trigonal Ag3Li3I5Br (P3m1) by r2SCAN meta-GGA (remark: doubtful: it includes the strain energy of another functional's geometry) -> ΔE_f -0.95 eV atom⁻¹